Calculated properties

MACE-MPA-0 (machine-learned potential) predicts that the (100) surface of SrGaBi in Pnma (12.5 Å film) has a surface energy per unit area of 0.60 J m⁻². mBEEF gives a neutral La vacancy in La2ScPt3Si4 in P-4m2 (30-atom cell, from the pure elements) (remark: doubtful: it includes the strain energy of another functional's geometry) an E_form of 5.06 eV. BEEF-vdW predicts that Ca3ZnCd3 in Imm2 has a formation energy per atom of -0.30 eV/atom. GGA-PBEsol gives FeCoNi₆ in Cmcm a V/N of 10.5 Å3/atom. r2SCAN+rVV10 predicts that Sc₂CrF₈ in C2/m has a largest atomic spin magnetic moment of 3.259 μB. BLYP predicts that Ga₆Al₂NP₇ in Pm has a calculated widest DOS gap near the Fermi level E_F of 0.850 eV and a calculated highest occupied to lowest unoccupied eigenvalue gap of 0.850 eV. TASK predicts that a sheet of LaH2Cl in R-3m (1 layer) has an ionization energy of 6.53 eV. MACE-MPA-0 (machine-learned potential) gives the Sr₂ZrO₄ (0 1 0) surface in Pbam (thickness t = 15.3 Å) a surface energy per unit area of 1.06 J m⁻². HSE06 hybrid DFT gives the (10-11) surface of Pt3Zn2 in R-3m (9.7 Å film) a work function φ of 4.82 eV. HSE06 hybrid DFT predicts that BaPd₂Ga in R-3m has a calculated E_g of 0.00 eV. DFT-LDA gives BiSb₃S₂Te₄ in Pm a calculated direct band gap of 0.253 eV. HSE12+SOC gives the InAl₃P₂As₂ (11-20) surface in R3m (thickness t = 8.0 Å) an ionization energy of 6.07 eV. HSE06 hybrid DFT gives the 2H delafossite silver aluminate (10-10) surface (thickness t = 5.0 Å) a calculated direct band gap of 4.055 eV. PET-OMat-S (machine-learned potential) predicts that the ZrCo₄P₂ (0 0 1) surface in P4₂/mnm (thickness t = 3.5 Å) has a surface energy per unit area of 2.15 J m⁻². GGA-PBEsol gives ruthenium replacing iron in Fe₂PtNi₅ in Cmmm (12.5% Ru-doped) an a-axis lattice constant of 7.169 Å, a b-axis lattice constant of 7.150 Å, a lattice constant c of 3.556 Å, an average nearest-neighbor distance at the 12-coordinate dopant site of 2.543 Å and a change in cell volume per atom of 0.858 %. v2-sregTM predicts that Zr3MoSi2 in Pmc21 has a density of states within about 0.4 eV of the Fermi energy of 0.711 states/eV per atom.